| Formula | System | Functional | Remark | Result |
|---|---|---|---|---|
| otherwise H-terminated Si(001)-(2×1) | reaction SbH3(g) → SbH2* + H* (dissociative adsorption) at the two atoms of one dimer (bare Si and bare Si), 2.36 nm² cell | RPBE//r²SCAN+rVV10 | not checked against measurements | adsorption energy before reaction, E(adsorbed) − E(separated) -0.26 eV; reaction energy relative to the separated reactants -2.13 eV |
| α-cristobalite SiO2(101) with 4.9 F per nm² | ligand transfer F* + AlCl(CH3)2 → CH3* + AlFCl(CH3), which hands CH3 to a top Si atom (originally bonded to 3 O and 1 F), 1.63 nm² cell | rev-vdW-DF2//r²SCAN+rVV10 | not checked against measurements | E_ads of the reactant prior to reaction (more negative = stronger binding) -0.45 eV; ΔE_rxn (separated reactants → separated products) -0.65 eV; energy of reaction from the isolated reactants to the adsorbed products, without desorption -1.15 eV; desorption energy of the volatile product 0.50 eV |